First-principles data

bare amorphous HfO2, reaction Ru(EtCp)2 → Ru(EtCp)* + EtCp* (Ru(EtCp)2 = bis(ethylcyclopentadienyl)ruthenium), 1.19 nm² cell by r2SCAN+rVV10 (remark: this method missed its lab check on barriers; a lower path may exist; crowded by its periodic images; one patch of a glass that a learned potential made) -> activation barrier (from the adsorbed state) 2.43 eV